Simulation summary

At the PBE level, a film with its surfaces parallel to the (001) planes of SiO2 (approximately 9 Å thick, with S on the outermost O sites) shows a mean distance to the nearest neighbour of 1.678 Å, a height between the outermost atoms of 9.579 Å and a distance from a replaced site to the nearest atom of the rest of the film of 1.946 Å. According to PET-OMat-S (machine-learned potential), Al2InAs2P (space group P3m1) has a formation energy of -0.39 eV/atom.